{"compound": "cubic Cu4AuHf", "space_group": "F-43m", "method": "HSE06", "electronic density of states near the Fermi level (within about 0.2 eV) [states/eV per atom]": 0.365}
{"compound": "Co2NiGe3", "space_group": "P4/mmm", "method": "PBEsol", "electronic density of states near the Fermi level (within about 0.2 eV) [states/eV per atom]": 0.713, "spin polarization ratio near the Fermi energy [%]": -40.11, "maximum spin magnetic moment on a single atom [μ_B]": 0.623}
{"compound": "orthorhombic SnPtLaSi", "space_group": "Cmcm", "method": "optB88-vdW", "electronic density of states near the Fermi level (within about 0.2 eV) [states/eV per atom]": 0.335}
{"compound": "tetragonal NbNaCs2OF5", "space_group": "I4mm", "system": "uniaxially strained by +1% along [110], zero transverse strain", "method": "LDA", "electronic density of states near the Fermi level (within about 0.2 eV) [states/eV per atom]": 0.543}
{"compound": "Sn5SiC4", "space_group": "Cm", "system": "at 4 GPa", "method": "LDA", "electronic density of states near the Fermi level (within about 0.2 eV) [states/eV per atom]": 0.321}
{"compound": "trigonal Ag3Pt4Ir", "space_group": "P3m1", "method": "PBEsol", "electronic density of states near the Fermi level (within about 0.2 eV) [states/eV per atom]": 1.219, "spin polarization ratio near the Fermi energy [%]": 0.96, "maximum spin magnetic moment on a single atom [μ_B]": 0.118}
{"compound": "GdHgGa", "space_group": "P63/mmc", "method": "r2SCAN", "electronic density of states near the Fermi level (within about 0.2 eV) [states/eV per atom]": 0.390, "spin polarization ratio near the Fermi energy [%]": 2.22, "maximum spin magnetic moment on a single atom [μ_B]": 6.942}
{"compound": "Ti2Nb2WRu3", "space_group": "P4mm", "method": "PBEsol", "electronic density of states near the Fermi level (within about 0.2 eV) [states/eV per atom]": 0.557, "Voigt–Reuss–Hill shear modulus [GPa]": 81.56, "E_Hill [GPa]": 219.5, "C11 [GPa]": 367.8, "C13 [GPa]": 158.4, "C33 [GPa]": 404.1}
{"compound": "orthorhombic SnBa", "space_group": "Cmcm", "method": "LDA", "remark": "doubtful", "electronic density of states near the Fermi level (within about 0.2 eV) [states/eV per atom]": 0.459}
{"compound": "Mn3Si", "space_group": "Pm-3n", "method": "LAK", "remark": "doubtful", "electronic density of states near the Fermi level (within about 0.2 eV) [states/eV per atom]": 0.564}
{"compound": "CrRh4NiZn2", "space_group": "P4/mmm", "method": "WC", "electronic density of states near the Fermi level (within about 0.2 eV) [states/eV per atom]": 1.185}
{"compound": "orthorhombic Ga5Cd3Mg", "space_group": "Fmm2", "system": "+2.4% shear deformation between [100] and [001]", "method": "r2SCAN+D3(BJ)", "electronic density of states near the Fermi level (within about 0.2 eV) [states/eV per atom]": 0.346}
{"compound": "tetragonal Ga2MoTi2", "space_group": "P4/mbm", "method": "PBEsol+SOC", "electronic density of states near the Fermi level (within about 0.2 eV) [states/eV per atom]": 0.667}
{"compound": "Ta4V5", "space_group": "I4/mmm", "method": "SG4", "electronic density of states near the Fermi level (within about 0.2 eV) [states/eV per atom]": 1.533}
{"compound": "trigonal PdCo2Fe3", "space_group": "P-3m1", "method": "PBEsol", "electronic density of states near the Fermi level (within about 0.2 eV) [states/eV per atom]": 1.059, "spin polarization ratio near the Fermi energy [%]": -75.05, "maximum spin magnetic moment on a single atom [μ_B]": 2.746}
{"compound": "Mn5Co", "space_group": "P-62m", "system": "+4.5% shear strain between [0001] and [11-20]", "method": "r2SCAN", "electronic density of states near the Fermi level (within about 0.2 eV) [states/eV per atom]": 1.245, "energy relative to the unstrained structure [meV/atom]": 9.453, "shear component of the stress tensor [GPa]": 6.291}